Computed values

crystal	symmetry	system	functional	electron band mass [m_e]
trigonal Al2 O6 Sc1 Y1	P-3m1	(0001) plane strained biaxially by -1%	PBE	0.42
NaLiP2Se4	Cm	on the lattice of NaLiAs2Se4	PBEsol+D3	0.10